| crystal | system | theory | remark | result |
|---|---|---|---|---|
| the aqueous cleavage of the Si-Ge bond of SiH2(GeH3)-GeH3 (a cluster model of SiGe) by HF | 4 further explicit waters, etchant at 1 mol/L, associative path | LC-ωPBE-D3(BJ)/SMD//B3LYP-D4 | this method missed its lab check | ΔG of the reactant complex vs. separated reactants (25 °C) 25.6 kJ/mol; ΔG‡(TS1) relative to separated reactants (Si–F formation + 2 H transfers, 25 °C) 74.9 kJ/mol; G_rel of the 1st intermediate (adduct, T = 25 °C, referenced to separated reactants) 74.1 kJ/mol; Gibbs free energy of the product complex relative to the separated reactants at 25 °C -29.0 kJ/mol |
| Si-O bond breaking by OH⁻(aq) in SiO2 modeled as a SiF3-OSiH3 cluster | 1 explicit waters beyond the reactants, c(etchant) = 1 mol/L, associative | LC-ωPBE-D3(BJ)/SMD//B3LYP-D4 | this method missed its lab check; with so few waters the separated reactants lie too high, so the etchant seems too reactive | ΔG of the reactant complex vs. separated reactants (25 °C) 30.8 kJ/mol; Gibbs free energy of the intermediate (adduct) relative to the separated reactants at 25 °C -109.1 kJ/mol; G_rel of transition state 2 (H transfer and Si–O bond rupture, 25 °C, zero at the isolated reactants) -19.3 kJ/mol; Gibbs free energy of the product complex relative to the separated reactants at 25 °C -97.3 kJ/mol |
| aqueous Si-O hydrolysis of low-k OSG (cluster model Si(CH3)2(OH)-OH) | 3 additional explicit water molecules, pure water, associative mechanism | DLPNO-CCSD(T)/CBS//B3LYP-D4 plus ωB97M-V/SMD solvation | this method missed its lab check | ΔG of the reactant complex vs. separated reactants (25 °C) 14.5 kJ/mol; ΔG‡(TS1) relative to separated reactants (Si–O formation + 3 H transfers, 25 °C) 140.7 kJ/mol; G_rel of the 1st intermediate (adduct, T = 25 °C, referenced to separated reactants) 124.5 kJ/mol; relative Gibbs energy of the adduct INT2 (25 °C, separated reactants as zero) 146.9 kJ/mol; relative free energy ΔG of the adduct INT3 at 25 °C with the separated reactants as reference 125.5 kJ/mol; Gibbs energy of the fourth transition state relative to the separated reactants, Si-O breaks and 3 H transfers, 25 °C 139.4 kJ/mol |
| breaking of the silicon-silicon bond in SiH(SiH3)2-SiH3 (a molecular model of silicon) by the OH⁻ ion in water | no added explicit waters, c(etchant) = 1 mol dm⁻³, via an associative pathway | ωB97M-V/SMD//B3LYP-D4 | this method missed its lab check; with so few waters the separated reactants lie too high, so the etchant seems too reactive | ΔG of the reactant complex vs. separated reactants (25 °C) 17.6 kJ/mol; G(TS1) − G(separated reactants) for Si–O formation at 25 °C 30.3 kJ/mol; G_rel of the 1st intermediate (adduct, T = 25 °C, referenced to separated reactants) -20.9 kJ/mol; ΔG‡ of TS2 (Si–Si scission, 25 °C) measured from the separated reactants 5.4 kJ/mol; relative free energy of the bond-cleaved second intermediate bearing a new group on its center (25 °C, sum of isolated reactants set to zero) -12.3 kJ/mol; ΔG‡ for H transfer via TS3 measured from the separated reactants at 25 °C -3.6 kJ/mol |
| Si–Ge bond oxidation in SiH3-GeH3 (SiGe model cluster) by aqueous ClO⁻ | +3 explicit H2O, 1 M etchant, 1-step oxidation | PBE0-D3(BJ)/SMD//B3LYP-D4 | this method missed its lab check | ΔG of the reactant complex vs. separated reactants (25 °C) 27.1 kJ/mol; Gibbs energy of the transition state relative to the separated reactants (Si-O forms, Ge-O forms, Si-Ge breaks and O-Cl breaks, 25 °C) 54.0 kJ/mol; Gibbs free energy of the product complex relative to the separated reactants at 25 °C -364.2 kJ/mol |
| the aqueous oxidation of the Ge-Si bond of GeH2(OH)-SiH3 (a cluster model of SiGe) by peracetic acid with HF | 3 further explicit waters, etchant at 1 mol/L, its parts already together, multistep oxidation | ωB97M-V/C-PCM//B3LYP-D4 | this method missed its lab check | ΔG of the reactant complex vs. separated reactants (25 °C) 20.7 kJ/mol; G(TS1) − G(separated reactants) for Si–O formation at 25 °C 97.5 kJ/mol; Gibbs energy of the uncleaved intermediate referenced to infinitely separated reactants at 25 °C 61.8 kJ/mol; Gibbs energy of the second transition state relative to the separated reactants (Ge-O forms, Ge-Si breaks, O-O breaks and 3 H transfers, 25 °C) 89.8 kJ/mol; Gibbs free energy of the product complex relative to the separated reactants at 25 °C -435.5 kJ/mol |
| Ge–O rupture in Ge(GeH3)3–OGeH3 by HF2⁻ in aqueous medium (cluster model, native GeOx) | 3 additional explicit water molecules, 1 M etchant, associative mechanism | r2SCAN-D4/SMD//B3LYP-D4 | this method missed its lab check | ΔG of the reactant complex vs. separated reactants (25 °C) 20.2 kJ/mol; Gibbs free energy of the intermediate (adduct) relative to the separated reactants at 25 °C 40.2 kJ/mol; Gibbs energy of the second transition state relative to the separated reactants (Ge-F forms, Ge-O breaks and H transfer, 25 °C) 65.4 kJ/mol; Gibbs free energy of the product complex relative to the separated reactants at 25 °C 17.0 kJ/mol |
| the aqueous cleavage of the Si-H bond of Si-H on the dimer of a nine-atom cage cut from Si(100) and capped with H (a cluster model of silicon) by HF with H3O⁺ | 3 further explicit waters, etchant at 1 mol/L, its parts already together, direct path with no adduct | ωB97M-V/C-PCM//B3LYP-D4 | this method missed its lab check | ΔG of the reactant complex vs. separated reactants (25 °C) 35.5 kJ/mol; ΔGTS relative to the free reactants at 25 °C (Si–F formed, Si–H broken, H transferred) 155.5 kJ/mol |
| W-O bond cleavage in WO2(OH)-OWO2OH by (COOH)2(aq), with WO2(OH)-OWO2OH as a model cluster for WO3 | 3 additional explicit waters, etchant concentration 1 mol/L, via initial coordination of the entering group to the metal | ωB97M-V/C-PCM//B3LYP-D4 | this method missed its lab check; includes the metal's uptake of water; the metal may hold too few waters; forms with a further bridge, which can be much lower, were left out | ΔG of the reactant complex vs. separated reactants (25 °C) -48.3 kJ/mol; G(TS1) − G(separated reactants) for W–O formation at 25 °C -41.3 kJ/mol; G_rel of the 1st intermediate (intact bond, new metal-bound group other than H2O, T = 25 °C, referenced to separated reactants) -68.4 kJ/mol; free energy of intermediate 2, with the bond unbroken and a new non-aqua ligand on the metal centre, relative to the isolated reactants at 25 °C -93.7 kJ/mol; Gibbs free energy of TS3 (W-O bond cleavage) relative to the separated reactants at 25 °C -47.6 kJ/mol; Gibbs free energy of the product complex relative to the separated reactants at 25 °C -71.7 kJ/mol |
| oxidative attack by H2SO5 on the Si–H bond of SiH3-H in water | concerted oxidation pathway, 3 extra explicit waters, 1 mol L⁻¹ pre-associated etchant | ωB97M-V/SMD//B3LYP-D4 | this method missed its lab check | ΔG of the reactant complex vs. separated reactants (25 °C) 26.0 kJ/mol; Gibbs free energy of the product complex relative to the separated reactants at 25 °C -407.7 kJ/mol |
| the aqueous cleavage of the Ge-Si bond of GeH(OH)2-SiH3 (a cluster model of SiGe) by HF2⁻ with NH4⁺ | 3 further explicit waters, etchant at 1 mol/L, its parts already together, associative path | r2SCAN-D4/SMD//B3LYP-D4 | this method missed its lab check | ΔG of the reactant complex vs. separated reactants (25 °C) 7.2 kJ/mol; G_rel of the 1st intermediate (adduct, T = 25 °C, referenced to separated reactants) 29.8 kJ/mol; ΔG_TS2 relative to the free reactants (Ge-Si breaking, T = 25 °C) 142.8 kJ/mol; relative free energy of the bond-cleaved second intermediate bearing a new group on its center (25 °C, sum of isolated reactants set to zero) 128.8 kJ/mol; Gibbs free energy of TS3 (2 H transfers) relative to the separated reactants at 25 °C 121.9 kJ/mol; Gibbs free energy of the product complex relative to the separated reactants at 25 °C -29.2 kJ/mol |
| HF-mediated In–As bond scission in the InAs model cluster In(OH)2(H2O)-AsH2 in water | 6 additional explicit waters, etchant concentration 1 mol/L, via initial coordination of the entering group to the metal | PBE0-D3(BJ)/SMD//B3LYP-D4 | this method missed its lab check; includes the metal's uptake of water; the metal may hold too few waters | ΔG of the reactant complex vs. separated reactants (25 °C) -36.5 kJ/mol; Gibbs free energy of the first transition state (H transfer) relative to the separated reactants at 25 °C 48.1 kJ/mol; Gibbs energy of the first intermediate relative to the separated reactants, with the bond whole and no new group other than water on the metal, 25 °C 25.2 kJ/mol; ΔG‡(TS2) with respect to the separated reactants for In–F bond formation at 25 °C 37.1 kJ/mol; free energy of intermediate 2, with the bond unbroken and a new non-aqua ligand on the metal centre, relative to the isolated reactants at 25 °C 11.7 kJ/mol; Gibbs free energy of TS3 (In-As bond cleavage) relative to the separated reactants at 25 °C 27.8 kJ/mol |